Task: estimate the r²SCAN result for the (103) surface of reidite (zirconium silicate).
Answer: specific surface energy 1.43 J/m2

Q: What does r²SCAN give for antiperovskite AlSc3N?
A: The average volume per atom is 17.1 Å3/atom.